Computed values

Cs2Pt3S2Se2 (Fmm2, no. 42), -3% uniaxial strain along [100] / GGA-PBEsol / a 6.313 Å / cell length b 11.27 Å / unit-cell edge length c 13.82 Å / mass per unit volume 7.250 g/cm^3 / ⟨dNN⟩ 2.669 Å / distance from platinum to the closest atom in its first coordination shell 2.337 Å